Calculated properties

r²SCAN+rVV10 predicts that WF<sub>6</sub> precursor or reactant on an unpassivated cubic TaN (100) surface, distorted (not dissociated, surface concentration 0.65E14 cm-2) (remark: a lower magnetic state wasn't used; the thin slab distorts; the surface is metastable, as it has a lower form; a bond of the surface opens) has a slab deformation energy of 1.99 eV, an adsorbate deformation energy of 6.26 eV, a ΔE<sub>int</sub> of the deformed adsorbate and slab of -12.79 eV and a change in nonlocal dispersion energy on adsorption of -0.51 eV.